First-principles data

At the DFT (PBEsol) level, AlB2-type B2V (P6/mmm) (-0.8% uniaxial strain along [1-100]) (remark: without LO-TO splitting) shows a highest phonon wavenumber at q = 0 (without LO–TO splitting) of 960 1/cm.